[MS0] orthorhombic Ta2Mn2FeAl in Cmcm, no. 63: net magnetic moment μ = 0.53 μB per atom
[DFT (PBEsol)] tetragonal SrCaRu2O6 in P4/mmm, no. 123: net magnetic moment μ = 0.31 μB per atom
[N12] tetragonal MgZr3N4 in I4/mmm, no. 139: volume per atom = 11.3 Å3/atom
[r2SCAN meta-GGA] tetragonal Ag5Li3 in P4/mmm, no. 123, under 6 GPa: lattice constant a = 2.882 Å, lattice constant c = 14.93 Å, crystal density = 7.498 g/cm^3, ⟨dNN⟩ = 2.721 Å, shortest Li nearest-neighbour distance = 2.619 Å, maximum distance from Li to its first-shell neighbors = 2.882 Å
[r2SCAN+D3(BJ)] PdAu2F5 in C2/m, -1% uniaxial strain along [100]: volume per atom = 15.2 Å3/atom
[HSE06 hybrid DFT] orthorhombic MnFeCo3Ni3 in Cccm, no. 66, biaxially strained by -1% in the (001) plane: net magnetic moment μ = 1.86 μB per atom
[DFT (PBEsol)] orthorhombic Pd3Au2Al in Cmmm, no. 65: formation energy from the elements = -0.46 eV atom⁻¹
[r2SCAN+D3(BJ)] trigonal ZrTaS2Te2 in P3m1, no. 156, ε = -3.6% along [1-100], all other strain components zero: density of states N(E) averaged over approximately EF ± 0.2 eV = 0.534 states/eV per atom, strain energy per atom = 10.16 meV atom⁻¹, uniaxial tensile stress (negative in compression) = -3.970 GPa